Sc3S4 [I4/mmm], neutral Sc vacancy (site 2 of 2), 35-atom cell; HSE12; average DOS within approximately ±0.4 eV of the Fermi level 0.128 states/eV per atom
Pt2NiCu5 [Pbam], neutral Ni vacancy, 32-atom cell; DFT-r2SCAN; average DOS within approximately ±0.4 eV of the Fermi level 0.671 states/eV per atom
Ni₅SnGe [No. 123], Sb dopant on a Ge site, 1-in-4 replacement; DFT-PBEsol (remark: doubtful: the average over energy may be far from the value at the Fermi level itself, and can even change the other way); average DOS within approximately ±0.4 eV of the Fermi level 0.432 states/eV per atom
Ti₃AuC [No. 221], Si dopant on a C site, 1-in-8 replacement; AM05; average DOS within approximately ±0.4 eV of the Fermi level 0.828 states/eV per atom
Ta2Ni9Al [P4/mmm], Mo substituting for Ta, 1 in 8; DFT-PBEsol; average DOS within approximately ±0.4 eV of the Fermi level 0.789 states/eV per atom
Ca₂IrInN [No. 123], O dopant on a N site, 1-in-6 replacement; DFT-r2SCAN; average DOS within approximately ±0.4 eV of the Fermi level 0.408 states/eV per atom
Fe11Si5 [Pm-3m], Bi substituting for Si (site 3 of 3), 20% Bi; HISS; average DOS within approximately ±0.4 eV of the Fermi level 0.279 states/eV per atom; DOS spin polarization near EF -35.19 %; net spin magnetisation per cell 30.69 μB; largest local spin magnetic moment μ_spin 3.323 μB
Nb₃Si₂ [No. 127], Ir dopant on a Nb site (6-fold site), Ir doping level: 16.7%; TASK (remark: doubtful: the average over energy may be far from the value at the Fermi level itself, and can even change the other way); average DOS within approximately ±0.4 eV of the Fermi level 0.545 states/eV per atom
Sc₄Ru₃In [No. 123], Ti dopant on a Sc site, 1-in-16 replacement; DFT-r2SCAN; average DOS within approximately ±0.4 eV of the Fermi level 0.494 states/eV per atom
Pd₂Se₃ [No. 167]; DFT-HSE06; average DOS within approximately ±0.4 eV of the Fermi level 0.408 states/eV per atom
L12 VIr₃, Ag dopant on a vanadium site, 1-in-8 replacement; DFT-PBEsol; average DOS within approximately ±0.4 eV of the Fermi level 0.697 states/eV per atom
LaPtGe2 [P21/m], neutral La vacancy, 32-atom cell; DFT-HSE06; average DOS within approximately ±0.4 eV of the Fermi level 0.343 states/eV per atom
TiO [No. 189], Li dopant on a Ti site (3-fold site), 1-in-18 replacement; r²SCAN+rVV10; average DOS within approximately ±0.4 eV of the Fermi level 0.231 states/eV per atom
Ti₅Al₂C₂N [No. 166]; r²SCAN+D3(BJ)-ATM; average DOS within approximately ±0.4 eV of the Fermi level 0.372 states/eV per atom
AuIn3SnSb [Pmm2], Ge substituting for Sn, 1 in 4; DFT-PBEsol; average DOS within approximately ±0.4 eV of the Fermi level 0.478 states/eV per atom
TaWS₂Se₂, neutral Se monovacancy (next to 1 Ta and 2 W) in a sheet, 36 atoms per supercell; DFT-HSE06; average DOS within approximately ±0.4 eV of the Fermi level 0.281 states/eV per atom
HfZrSn [No. 157], Ti dopant on a Hf site, 1-in-9 replacement; r²SCAN+D3(BJ)+SOC; average DOS within approximately ±0.4 eV of the Fermi level 0.567 states/eV per atom
L21 NbRu₂Al, Cd dopant on a Ru site, 1-in-16 replacement; DFT-PBEsol; average DOS within approximately ±0.4 eV of the Fermi level 0.219 states/eV per atom
La₂Ir₅Ni₅ [No. 47], Pt dopant on an Ir site (next to 4 Ir and 4 Ni), 1-in-10 replacement; DFT-PBEsol; average DOS within approximately ±0.4 eV of the Fermi level 0.944 states/eV per atom
BaCa₃Pd [No. 221]; DFT-r2SCAN; average DOS within approximately ±0.4 eV of the Fermi level 0.841 states/eV per atom
Sr5InAl8 [R-3m], Ca substituting for Sr (18-fold site), 1 in 20; DFT-HSE06; average DOS within approximately ±0.4 eV of the Fermi level 0.368 states/eV per atom
MoPd₆Zn [No. 123]; r²SCAN+rVV10+SOC; average DOS within approximately ±0.4 eV of the Fermi level 0.562 states/eV per atom
MgLaSb2 [P4/nmm], neutral La interstitial, 64-atom cell; DFT-PBEsol; average DOS within approximately ±0.4 eV of the Fermi level 0.478 states/eV per atom
YbFe₄Ge₂ [No. 136]; DFT-r2SCAN (remark: 4f moments left out); average DOS within approximately ±0.4 eV of the Fermi level 0.708 states/eV per atom; DOS spin polarization near EF -22.93 %; largest local spin magnetic moment μ_spin 2.315 μB